First-principles data

COOH(ads) → CO(ads) + OH(ads) on hexagonal MoSi2(10-11) (Si termination)
functional: r²SCAN+rVV10//rev-vdW-DF2
remark: the same calculation in rev-vdW-DF2 missed its lab check; the surface itself rearranges
activation barrier from the adsorbed reactant: 1.01 eV

Cu in No. 225, substrate-free layer, 1.86 nm thick, parallel to the (111) plane, 9 atomic planes, ordered array of 9 H adatoms per nm² on the upper surface
functional: RPBE on rescaled r²SCAN geometries
remark: this method missed its lab check on elements' work functions
work function (mean of the top and bottom faces): 4.62 eV

gas-phase conversion of TiF4 to Ti(SiH3)F3 via silylation by SiH4 with release of HF
functional: PW6B95-D3(BJ)//ωB97X-D3(BJ)
remark: not checked against measurements
reaction enthalpy at 298 K: 187.8 kJ/mol

hexagonal GaN, Mg_Ga-V_Ga complex, charge -1, spin 3/2, about C1 symmetry, nucleus: Ga with 4 N at 1.89 to 1.96 Å, 1.89 Å from the atom with the most spin
functional: r²SCAN on HSE06 geometries
quadrupole coupling eQVzz/h of ⁶⁹Ga: -12.5 MHz
net spin on the atom (in its Voronoi cell): -0.004 electrons